First-principles data

[r2SCAN on r2SCAN+rVV10 geometries] (101)-oriented α-cristobalite SiO2 with a single-silanol surface concentration of 4.9 × 10¹⁴ cm⁻², surface O atom (bonded to H and Si, and to Mo of the adsorbate; level with the adsorbate-free surface's top heavy atom) beside the adsorbed product of the step O-MoCl2(OH)2* + H2O → O-MoCl(OH)3* + HCl (earlier: MoCl5 binds at O-H and loses Cl as HCl, then H2O replaces the grafted group's Cl with OH, releasing HCl (twice)), adsorbed at a surface density of 0.61 × 10¹⁴ per cm² (remark: the product may have lower forms): Bader effective charge of oxygen in the ground state = -1.48 e, Bader atomic charge q(O) in the core-hole final state, hole charge counted = -0.89 e
[r2SCAN on HSE06 geometries] α-Al2O3 [R-3c], Mg atom occupying an Al lattice site (Mg_Al), charge 0, spin 1/2, about C1 symmetry, nucleus: Al with 6 O at 1.83 to 1.98 Å, 1.87 Å from the atom with the most spin: quadrupole coupling constant C_Q(²⁷Al) = -2.36 MHz, integrated spin magnetization in the atom's Voronoi volume = -0.007 electrons
[ωB97M-V/SMD//B3LYP-D4 with no outer waters] [Zn(NH3)(H2O)5]²⁺ complex in water, octahedral, S = 0: WBI of the Zn–N bond to ammonia = 0.19, lowest Zn–O(H2O) WBI = 0.10, largest Zn–O(water) Wiberg bond index = 0.11
[DLPNO-CCSD(T)/CBS//B3LYP-D4 plus ωB97M-V/SMD solvation] GeH3-H + HO2⁻ reaction (Ge–H oxidation in water), one-step oxidation pathway at c_etchant = 1 M, model with 3 additional explicit H₂O (remark: this method missed its lab check; ωB97M-V's barriers for Ge and SiGe are far above those from measured etch rates): activation free energy at 25 °C (largest rise from the reactants or any earlier minimum) = 117.4 kJ mol⁻¹, common logarithm of the transition-state theory (TST) rate per bond per second in 1 molar etchant at 25 °C = -7.8
[r2SCAN+rVV10 on rescaled r2SCAN geometries] Ti2AlC [P6_3/mmc], B trapped at a vacancy of C (remark: not checked against measurements): base-10 logarithm of the number of vacancies per host atom needed to bind half of the boron atoms at 100 °C = -26.5, base-10 logarithm of the number of vacancies per host atom needed to bind half of the boron atoms at 400 °C = -14.6, base-10 logarithm of the number of vacancies per host atom needed to bind half of the boron atoms at 800 °C = -9.0
[HSE06] wurtzite GaN [P6_3mc], W interstitial (W_i), lowest formation energy configuration for each q (remark: not checked against measurements): formation energy change ΔE_form at the VBM for defect charge +2 and a -1.5% hydrostatic change in cell volume = 431 meV, formation energy change ΔE_form at the VBM for defect charge +2 and a +1.5% hydrostatic change in cell volume = -416 meV, E_form(ε_biax = -2%) − E_form(ε_biax = 0), (001) plane, q = +2, E_F = E_V = 602 meV, E_form(ε_biax = +2%) − E_form(ε_biax = 0), (001) plane, q = +2, E_F = E_V = -341 meV, E_form(ε = -1%) − E_form(ε = 0), uniaxial σ ∥ [100], q = +2, E_F = E_V, lowest-energy orientation = 160 meV, E_form(ε = +1%) − E_form(ε = 0), uniaxial σ ∥ [100], q = +2, E_F = E_V, lowest-energy orientation = -64 meV
[ωB97M-V//ωB97X-D3(BJ)] gaseous C4H2F5 (SMILES F[C]1CC(F)(F)C1(F)F) (remark: not checked against measurements): adiabatic electron affinity EA_ad = 1.79 eV
[binary-encounter-Bethe (BEB) theory on Hartree-Fock orbitals with an ωB97M-V threshold] gaseous Fe(CO)3(N2), name: tricarbonyl(dinitrogen)iron (remark: not checked against measurements; Hartree-Fock's electronic state may differ from DFT's): σ_ion (total, electron impact, 50 eV) = 10.8 Å², σ_ion (total, electron impact, 70 eV) = 12.4 Å², σ_ion (total, electron impact, 100 eV) = 13.0 Å², σ_ion (total, electron impact, 200 eV) = 11.6 Å², σ_ion (total, electron impact, 500 eV) = 7.48 Å², σ_ion (total, electron impact, 1000 eV) = 4.74 Å²
[ωB97X-D3(BJ)] gaseous Ga(EtCp)Me⁻, singlet, rearranged, anion of: (ethylcyclopentadienyl)(methyl)gallium: Hirshfeld charge on Ga = 0.03 e
[ωB97X-D3(BJ)] gaseous Si2H6⁻, doublet, anion of: disilane (remark: the ion is at best metastable): net atomic charge on the central Si from Hirshfeld population analysis = -0.09 e, lowest Hirshfeld charge q(H) of any H atom bonded only to the central Si = -0.16 e, most positive charge from Hirshfeld population analysis for a terminal hydrogen attached to the silicon centre = -0.13 e, Hirshfeld charge of the silyl group = -0.50 e, Hirshfeld spin population on the central Si atom = 0.38, lowest Hirshfeld atomic spin population of any monatomic H ligand on the central Si = 0.01
[r²SCAN] fluorine substituting for oxygen in amorphous InGaZnO4 with a low density of 5.24 g/cm³, charge state +1, fluoride ion, F–Ga bond lengths 1.91 and 1.99 Å (remark: a learned potential made the glass): highest harmonic vibrational frequency of the defect atoms (host fixed) = 423 1/cm, QTAIM charge of that F atom = -0.79 e
[r2SCAN+rVV10] freestanding Hf0.5Zr0.5O2 membrane with (011) faces and 8 cation layers, derived from the polar oIII polymorph (Pca2_1), polar axis along [001], Hf and Zr ordered in alternate layers, 1×2 supercell, OH⁻ and H⁺ adsorbed on the positive and negative faces respectively, 1 of each per 75 Å² (remark: not checked against measurements): effective coordination number in cation layer 1, counted from the positively polarized surface = 5.7, effective coordination number in cation layer 2, counted from the positively polarized surface = 6.6, effective coordination number in cation layer 3, counted from the positively polarized surface = 6.3, effective coordination number in cation layer 4, counted from the positively polarized surface = 6.6, effective coordination number in cation layer 5, counted from the positively polarized surface = 6.5, effective coordination number in cation layer 6, counted from the positively polarized surface = 6.4
[LAK on r2SCAN geometries] β-phase Ga2O3 (C2/m) doped on Ga sites to In/(In + Ga) = 1.67 at.% (6.3×10²⁰ In atoms/cm³), neutral dopants periodically arranged on sites with 6-fold oxygen coordination, undoped lattice constants from r2SCAN, SOC omitted (remark: not checked against measurements): impurity scattering potential for electrons (rms matrix element times cell volume) at q = 0.56 Å⁻¹ and 0.92 eV from the conduction band edge = 23 eV Å³
[HSE06-D3(BJ)//r2SCAN+rVV10] (2×1) Si(100) with F on every dimer atom, one each, etch step (*Si)2SiF2 + HF(g) → (*Si)SiF3 + *SiH (HF breaking the Si-Si back bond; once the site has reacted with 1 F2), 1.18 nm² surface cell (remark: r2SCAN+rVV10 missed its lab check on barriers): E(TS) − E(adsorbed state) = 1.53 eV, E_TS − E_separated reactants = 1.28 eV, reverse activation energy = 2.36 eV, highest overall barrier between any state and a later state on the energy profile = 1.53 eV
[B2GP-PLYP-D3(BJ)//ωB97X-D3(BJ)] dissociative ionization of gaseous Ga(NH2)2 to Ga(NH2)⁺ + NH2 + 2e⁻ by electron impact (remark: not checked against measurements): thermochemical reaction threshold ΔE(0 K) = 10.15 eV
[ωB97X-D3(BJ)] gas-phase oxidative addition Rh(acac)(cod) + HCl → RhH(acac)(cod)Cl, acac: acetylacetonate, cod: 1,5-cyclooctadiene: Hirshfeld partial charge on the Rh atom of the first reactant = 0.34 e, separation between the Cl and H atoms of the second reactant's reacting bond = 1.28 Å, Cl–H Mayer bond order in the second reactant (reacting bond) = 0.99, Hirshfeld charge on Cl in the second reactant = -0.13 e